Computed values

At the HSE06 on r²SCAN geometries level, a Zn atom (neighbours O at 1.86 and 1.98 Å; nearest metal Zn at 2.69 Å; 4.74 Å from the defect) with the most spin in its sphere at an O vacancy holding one H (charge 0; as H on metal; the missing O was bonded to 1 Ga and 2 Zn; nearest metals Ga at 1.8 Å, Zn at 1.9 Å, Zn at 2.1 Å, Zn at 3.0 Å and Ga at 3.4 Å) in amorphous Ga-Zn mixed oxide with a molar Ga-to-Zn ratio of 1:2 (remark: a learned potential made the glass; this form is never the stable one in HSE06) shows an integrated s spin density within the atom's PAW sphere of 0.126 electrons, a p-orbital spin population in the atom's PAW sphere of 0.079 electrons and a d-orbital spin population in the atom's PAW sphere of 0.002 electrons.